Simulation summary

Task: estimate the r2SCAN result for tetragonal strontium sulfate (I4_1/amd).
Answer: E_f -2.43 eV atom⁻¹
As measured, SrSO4 (celestite, Pnma) has a formation enthalpy of -2.496 eV/atom (298 K).

Q: What does PBEsol give for tetragonal CoGa2 (P4/mmm)?
A: The E_f is -0.32 eV atom⁻¹.

Q: What does r2SCAN give for orthorhombic Co2Mo (Cmcm) (remark: doubtful: a missing or small moment may come from starting with too little spin, or none)?
A: The E_f is 0.21 eV atom⁻¹.

Task: estimate the AM05 result for trigonal magnesium orthotitanate (P-3m1) (remark: doubtful: it includes the strain energy of another functional's geometry).
Answer: E_f -2.82 eV atom⁻¹
When Mg2TiO4 (Fd-3m) is measured, the formation enthalpy is -2164 kJ/mol (298 K).